Calculated properties

According to SevenNet-0 (machine-learned potential), a neutral S vacancy (site 5 of 6) in MgHg2Zn3S6 (Cm) (24-atom cell, from the pure elements) has a formation energy of 1.66 eV.